DFT results

B3LYP-D4/C-PCM predicts that TS2, oxidation of Ga-P by H2O2 in water, cluster Ga(OH)2(H2O)-PH2 (model of GaP) (2 further explicit waters, etchant at 1 mol/L, multistep oxidation; at this point: 2 H transfers) has a Ga–P(leaving group) distance of 2.369 Å and a magnitude of the imaginary frequency ν‡ of 1160 cm-1.

B3LYP-D4/C-PCM gives the third transition state (TS3) in the mechanism by which H3PO4 breaks the Ga–P bond of Ga(OH)2(H2O)-PH2 (a cluster representing GaP) in water (6 further explicit waters, etchant at 1 mol/L, a path on which the metal first binds the new group; at this point: Ga-P breaks) a Ga–P(leaving group) distance of 3.073 Å and a magnitude of the imaginary frequency ν‡ of 67 cm-1.